Computed values

crystal & functional & log10 of the specific contact resistivity in Ω·cm² \\
\hline
As-for-Si substitution at plane 5, site 3 (4-fold coordinated by Si) in wide sample 3 of the a-Ti0.50Si0.50-on-Si contact & a tunnelling model on r²SCAN (VASP, unrelaxed) & -9.49 \\